Computed values

compound; method; remark; kAF (T = 300 K) [W m-1 K-1]; thermal diffusivity (300 K) [mm²/s]
amorphous zirconium hafnium oxynitride (Hf/(Zr+Hf) = 0.39, N/(N+O) = 0.5); r²SCAN+rVV10; "a learned potential made the glass; this method failed its lab check; its conductivities tend to be low"; 0.877; 0.366
a-Ge0.32Se0.25Te0.24S0.19; r²SCAN+rVV10; "a learned potential made the glass; this method failed its lab check; its conductivities tend to be low"; 0.137; 0.109
a-Al0.61Li0.2Sr0.19O1.2; r²SCAN+rVV10; "a learned potential made the glass; this method failed its lab check; its conductivities tend to be low"; 0.991; 0.433
an amorphous solid of 57.7% PbO, 19.4% Bi2O3, 22.9% SiO2 by moles; r²SCAN+rVV10; "a learned potential made the glass; the cells have voids; this method failed its lab check; its conductivities tend to be low"; 0.332; 0.190
a-Si0.52Ca0.29P0.11B0.08O1.72; r²SCAN+rVV10; "a learned potential made the glass; this method failed its lab check; its conductivities tend to be low"; 0.738; 0.390
amorphous As45Se35S20; r²SCAN+rVV10; "a learned potential made the glass; this method failed its lab check; its conductivities tend to be low"; 0.152; 0.110
a-Zr0.6Ta0.23Ge0.17O2.12; r²SCAN+rVV10; "a learned potential made the glass; this method failed its lab check; its conductivities tend to be low"; 0.867; 0.362
amorphous Ge28As10Si10Se52; r²SCAN+rVV10; "a learned potential made the glass; this method failed its lab check; its conductivities tend to be low"; 0.160; 0.116
a-SnInZnOx (Sn:In:Zn = 65:21:14); r²SCAN+rVV10; "a learned potential made the glass; this method failed its lab check; its conductivities tend to be low"; 0.793; 0.321
amorphous silicon aluminum yttrium oxynitride (Al/(Si+Al+Y) = 0.24, Y/(Si+Al+Y) = 0.22, N/(N+O) = 0.18); r²SCAN+rVV10; "a learned potential made the glass; this method failed its lab check; its conductivities tend to be low"; 0.884; 0.432
amorphous aluminum scandium oxynitride (Sc/(Al+Sc) = 0.1, N/(N+O) = 0.27); r²SCAN+rVV10; "a learned potential made the glass; this method failed its lab check; its conductivities tend to be low"; 1.49; 0.609
amorphous Hf80Al20 oxynitride with 48% N; r²SCAN+rVV10; "a learned potential made the glass; this method failed its lab check; its conductivities tend to be low"; 0.782; 0.320
amorphous Nb38Ti28W18Zr16 oxide; r²SCAN+rVV10; "a learned potential made the glass; this method failed its lab check; its conductivities tend to be low"; 0.742; 0.345
a-La2O3-Nb2O5-B2O3-SiO2-MgO (molar ratio 6.6:3.5:19.4:8.1:62.4); r²SCAN+rVV10; "a learned potential made the glass; this method failed its lab check; its conductivities tend to be low"; 0.883; 0.369
amorphous Hf51La29Sc20 oxynitride with 19% N; r²SCAN+rVV10; "a learned potential made the glass; this method failed its lab check; its conductivities tend to be low"; 0.767; 0.327
amorphous hafnium aluminum oxynitride (Al/(Hf+Al) = 0.11, N/(N+O) = 0.05); r²SCAN+rVV10; "a learned potential made the glass; this method failed its lab check; its conductivities tend to be low"; 0.842; 0.333